1. amorphous Al$_2$O$_3$ with 7.2 OH/nm², reaction Hf(NEtMe)4 → Hf(NEtMe)3* + NEtMe* (Hf(NEtMe)4 = tetrakis(ethylmethylamido)hafnium), 2.22 nm² cell: r²SCAN+rVV10 (remark: one patch of a glass that a learned potential made; the slab has a lower form) Bader charge on the reacting O atom in the transition state -1.50 e, Bader charge on the reacting Al atom in the transition state 2.56 e, Bader charge on the reacting Hf atom in the transition state 2.50 e, Bader charge on the reacting N atom in the transition state -1.46 e
2. amorphous SiO$_2$ with 4.1 OH/nm², reaction O-H* + MoO2Cl2 → O-MoO2Cl* + HCl at a full inhibitor layer of CF3COOH (bound by CF3COOH + OH* → C2O2F3* + H2O; 3.4 per nm²), 1.45 nm² cell: r²SCAN+rVV10 (remark: one patch of a glass that a learned potential made; the slab has a lower form) Bader charge on the reacting O atom in the transition state -1.46 e, Bader charge on the reacting H atom in the transition state 0.48 e, Bader charge on the reacting Mo atom in the transition state 2.57 e, Bader charge on the reacting Cl atom in the transition state -0.48 e
3. amorphous HfO$_2$ with 6.7 OH/nm², reaction Hf(NMe2)4 → HfC8H24N4(H)* (in which the surface's O-H bond parts, with what it took from the surface in brackets; Hf(NMe2)4 = tetrakis(dimethylamido)hafnium) at a full inhibitor layer of 3-hexyne (bound by hexyne + H* → C6H11*; 2.5 per nm²), less one molecule per cell,, 1.19 nm² cell: r²SCAN+rVV10 (remark: an unconfirmed saddle; one patch of a glass that a learned potential made) Bader charge on the reacting O atom in the transition state -1.34 e, Bader charge on the reacting H atom in the transition state 0.56 e, Bader charge on the reacting N atom in the transition state -1.25 e
4. clean Co(0001), reaction Hf(NO3)4 → HfN4O12* (with its ring open), 0.84 nm² cell: r²SCAN+rVV10 Bader charge on the reacting O atom in the transition state -0.88 e, Bader charge on the reacting N atom in the transition state 0.35 e